N7SbSi6(10-10) in P31c, against: Si
functional: HSE06, as a correction to r2SCAN
ionisation energy calculated with HSE06: 5.81 eV
electron affinity χ calculated with HSE06: 2.26 eV